{"formula": "Cu", "sg": "No. 225", "case": "freestanding 0.72 nm thick membrane with (100) surface orientation, made, 4 atomic layers thick, top surface covered by an ordered nitrogen overlayer at 7.8 atoms nm⁻², T = 300 K, current ∥ [011]", "xc": "r2SCAN", "remark": "not checked against measurements; the adsorbed layer is unstable against desorbing as molecules", "width-normalized ballistic conductance [G₀/nm]": 4.93, "ballistic conductance per unit area [×10¹⁵ S/m²]": 0.534, "ballistic conductance per unit area normalised by its bulk value": 0.455, "ratio of electrical conductivity to that of the bulk for a common constant relaxation time": 0.330, "ballistic conductance ratio G/G_clean (same crystallographic direction)": 0.435}
{"formula": "MoP (molybdenum phosphide)", "sg": "No. 187", "case": "freestanding 1.13 nm thick membrane with (11-20) surface orientation, made, 7 ML, T = 300 K, I ∥ [0001]", "xc": "r2SCAN", "remark": "not checked against measurements; magnetic here, unlike the bulk, perhaps spuriously; functionals differ widely on its moments", "width-normalized ballistic conductance [G₀/nm]": 6.76, "ballistic conductance per unit area [×10¹⁵ S/m²]": 0.462, "ballistic conductance per unit area normalised by its bulk value": 0.630, "ratio of electrical conductivity to that of the bulk for a common constant relaxation time": 0.364, "relative contribution of the majority spin channel to the total ballistic conductance [%]": 57}
{"formula": "Ir", "sg": "No. 225", "case": "freestanding 1.36 nm thick membrane with (110) surface orientation, made, 10 ML, T = 300 K, I ∥ [001]", "xc": "RPBE on rescaled r2SCAN geometries", "remark": "not checked against measurements", "width-normalized ballistic conductance at ΔE_F = -0.2 eV [G₀/nm]": 18.9, "width-normalized ballistic conductance at ΔE_F = -0.1 eV [G₀/nm]": 19.7, "width-normalized ballistic conductance at ΔE_F = +0.1 eV [G₀/nm]": 20.5, "width-normalized ballistic conductance at ΔE_F = +0.2 eV [G₀/nm]": 21.9}
{"formula": "Mo", "sg": "No. 229", "case": "freestanding 1.34 nm thick membrane with (110) surface orientation, made, 6 ML, T = 300 K, I ∥ [1-1-1]", "xc": "PBEsol on rescaled r2SCAN geometries", "remark": "not checked against measurements", "width-normalized ballistic conductance at ΔE_F = -0.2 eV [G₀/nm]": 23.3, "width-normalized ballistic conductance at ΔE_F = -0.1 eV [G₀/nm]": 23.8, "width-normalized ballistic conductance at ΔE_F = +0.1 eV [G₀/nm]": 26.2, "width-normalized ballistic conductance at ΔE_F = +0.2 eV [G₀/nm]": 28.1}
{"formula": "Rh", "sg": "No. 225", "case": "freestanding 1.1 nm thick membrane with (111) surface orientation, made, 5 atomic layers thick, top surface covered by an ordered nitrogen overlayer at 8 atoms nm⁻², T = 300 K, current ∥ [1-21]", "xc": "PBEsol on rescaled r2SCAN geometries", "remark": "not checked against measurements; functionals differ widely on its moments", "width-normalized ballistic conductance [G₀/nm]": 22.1, "ballistic conductance per unit area [×10¹⁵ S/m²]": 1.57, "ballistic conductance per unit area normalised by its bulk value": 0.675, "ratio of electrical conductivity to that of the bulk for a common constant relaxation time": 0.458, "ballistic conductance ratio G/G_clean (same crystallographic direction)": 0.842}
{"formula": "intermetallic RuAl", "sg": "No. 221", "case": "freestanding 2.32 nm thick membrane with (110) surface orientation, made, 11 ML, T = 300 K, I ∥ [001]", "xc": "RPBE on rescaled r2SCAN geometries", "remark": "not checked against measurements; functionals differ widely on its moments", "width-normalized ballistic conductance at ΔE_F = -0.2 eV [G₀/nm]": 37.2, "width-normalized ballistic conductance at ΔE_F = -0.1 eV [G₀/nm]": 36.5, "width-normalized ballistic conductance at ΔE_F = +0.1 eV [G₀/nm]": 32.7, "width-normalized ballistic conductance at ΔE_F = +0.2 eV [G₀/nm]": 29.1}
{"formula": "CoSi2 (cobalt silicide)", "sg": "No. 225", "case": "freestanding 1.77 nm thick membrane with (100) surface orientation, made, 13 atomic planes, both outermost planes Si, [001] transport at 300 K", "xc": "PBEsol on rescaled r2SCAN geometries", "remark": "not checked against measurements", "width-normalized ballistic conductance at ΔE_F = -0.2 eV [G₀/nm]": 19.7, "width-normalized ballistic conductance at ΔE_F = -0.1 eV [G₀/nm]": 20.2, "width-normalized ballistic conductance at ΔE_F = +0.1 eV [G₀/nm]": 18.6, "width-normalized ballistic conductance at ΔE_F = +0.2 eV [G₀/nm]": 17.5}
{"formula": "NiAl", "sg": "Pm-3m", "case": "free-standing 0.4 nm thick (110) film, 2 atomic layers, 300 K, current along [1-10]", "xc": "PBEsol on rescaled r2SCAN geometries", "remark": "not checked against measurements", "width-normalized ballistic conductance [G₀/nm]": 7.32, "ballistic conductance per unit area [×10¹⁵ S/m²]": 1.40, "ballistic conductance per unit area normalised by its bulk value": 1.36, "ratio of electrical conductivity to that of the bulk for a common constant relaxation time": 1.36}
{"formula": "intermetallic CuAl2", "sg": "No. 140", "case": "freestanding 0.57 nm thick membrane with (110) surface orientation, made, 5 atomic layers, Al termination on both faces, as-cut d_12 = 1.35 Å to the subsurface Al layer, ordered H overlayer on the top face, coverage 4.9 atoms nm⁻², T = 300 K, I ∥ [1-1-1]", "xc": "PBEsol on rescaled r2SCAN geometries", "remark": "not checked against measurements", "width-normalized ballistic conductance at ΔE_F = -0.2 eV [G₀/nm]": 4.81, "width-normalized ballistic conductance at ΔE_F = -0.1 eV [G₀/nm]": 6.01, "width-normalized ballistic conductance at ΔE_F = +0.1 eV [G₀/nm]": 5.22, "width-normalized ballistic conductance at ΔE_F = +0.2 eV [G₀/nm]": 4.25}
{"formula": "NiSi (nickel silicide)", "sg": "No. 62", "case": "freestanding 0.83 nm thick membrane with (010) surface orientation, made, 5 ML, T = 300 K, I ∥ [001]", "xc": "RPBE on rescaled r2SCAN geometries", "remark": "not checked against measurements", "width-normalized ballistic conductance at ΔE_F = -0.2 eV [G₀/nm]": 4.83, "width-normalized ballistic conductance at ΔE_F = -0.1 eV [G₀/nm]": 4.17, "width-normalized ballistic conductance at ΔE_F = +0.1 eV [G₀/nm]": 5.31, "width-normalized ballistic conductance at ΔE_F = +0.2 eV [G₀/nm]": 5.96}
{"formula": "Ru", "sg": "P63/mmc", "case": "free-standing 2.99 nm thick (0001) film, 14 atomic layers, with 7.9 O atoms/nm² adsorbed in an ordered layer on the top face, 300 K, current along [11-20]", "xc": "PBEsol on rescaled r2SCAN geometries", "remark": "not checked against measurements; a slightly lower magnetic state may exist", "width-normalized ballistic conductance [G₀/nm]": 49.9, "ballistic conductance per unit area [×10¹⁵ S/m²]": 1.30, "ballistic conductance per unit area normalised by its bulk value": 0.886, "ratio of electrical conductivity to that of the bulk for a common constant relaxation time": 0.684, "ballistic conductance ratio G/G_clean (same crystallographic direction)": 0.861}
{"formula": "NiSi2 (nickel silicide)", "sg": "No. 225", "case": "freestanding 1.71 nm thick membrane with (110) surface orientation, made, 9 ML, T = 300 K, I ∥ [001]", "xc": "PBEsol on rescaled r2SCAN geometries", "remark": "not checked against measurements", "width-normalized ballistic conductance [G₀/nm]": 11.9, "ballistic conductance per unit area [×10¹⁵ S/m²]": 0.537, "ballistic conductance per unit area normalised by its bulk value": 0.973, "ratio of electrical conductivity to that of the bulk for a common constant relaxation time": 0.795}
{"formula": "W", "sg": "Im-3m", "case": "free-standing 0.67 nm thick (110) film, 3 atomic layers, with 7 F atoms/nm² adsorbed in an ordered layer on the top face, 300 K, current along [001]", "xc": "PBEsol + non-self-consistent spin-orbit coupling on rescaled r2SCAN geometries", "remark": "not checked against measurements", "width-normalized ballistic conductance [G₀/nm]": 8.47, "ballistic conductance per unit area [×10¹⁵ S/m²]": 0.980, "ballistic conductance per unit area normalised by its bulk value": 1.10, "ratio of electrical conductivity to that of the bulk for a common constant relaxation time": 0.827, "ballistic conductance ratio G/G_clean (same crystallographic direction)": 0.747}
{"formula": "TiN (titanium nitride)", "sg": "No. 225", "case": "freestanding 4.02 nm thick membrane with (100) surface orientation, made, 19 ML, T = 300 K, I ∥ [001]", "xc": "RPBE on rescaled r2SCAN geometries", "remark": "not checked against measurements", "width-normalized ballistic conductance [G₀/nm]": 56.8, "ballistic conductance per unit area [×10¹⁵ S/m²]": 1.08, "ballistic conductance per unit area normalised by its bulk value": 0.986, "ratio of electrical conductivity to that of the bulk for a common constant relaxation time": 0.924}
{"formula": "intermetallic Al3Sc", "sg": "No. 221", "case": "freestanding 0.61 nm thick membrane with (100) surface orientation, made, 3 atomic layers, Al-terminated on both sides, ordered F adlayer of 6 atoms/nm² on the top surface, T = 300 K, transport along [010]", "xc": "r2SCAN", "remark": "not checked against measurements", "width-normalized ballistic conductance [G₀/nm]": 5.25, "ballistic conductance per unit area [×10¹⁵ S/m²]": 0.664, "ballistic conductance per unit area normalised by its bulk value": 1.14, "ratio of electrical conductivity to that of the bulk for a common constant relaxation time": 0.838, "ballistic conductance ratio G/G_clean (same crystallographic direction)": 0.974}
{"formula": "MoSi2 (molybdenum silicide)", "sg": "No. 139", "case": "freestanding 1.13 nm thick membrane with (110) surface orientation, made, 5 atomic layers thick, top surface covered by an ordered nitrogen overlayer at 5.6 atoms nm⁻², T = 300 K, current ∥ [1-10]", "xc": "RPBE on rescaled r2SCAN geometries", "remark": "not checked against measurements", "width-normalized ballistic conductance at ΔE_F = -0.2 eV [G₀/nm]": 2.86, "width-normalized ballistic conductance at ΔE_F = -0.1 eV [G₀/nm]": 2.82, "width-normalized ballistic conductance at ΔE_F = +0.1 eV [G₀/nm]": 4.66, "width-normalized ballistic conductance at ΔE_F = +0.2 eV [G₀/nm]": 5.07}